GGA-PBEsol predicts that a neutral P vacancy (site 1 of 5) in B6P5As (space group Cm) (24-atom cell) has a net spin moment of the cell of 1 μB and a largest spin moment on one atom of 0.123 μB. r²SCAN gives a neutral gallium monovacancy (next to 4 N) in monoclinic GaAl3N3P (space group Cm) (32-site supercell) (remark: doubtful: the moment doesn't fit the electron count, so bands are partly filled on this k-mesh) a computed widest gap near the Fermi level of 0.855 eV and a computed gap between filled and empty levels of 0.000 eV. HSE gives tetragonal Ag3Cu2(110) surface (space group P4mm) (8.1 Å thick film) (remark: doubtful: it includes the strain energy of another functional's geometry) a surface energy of 0.97 J/m2. r2SCAN+D3(BJ) gives orthorhombic La4H3FCl8 (space group Imm2) a formation energy of -2.47 eV/atom.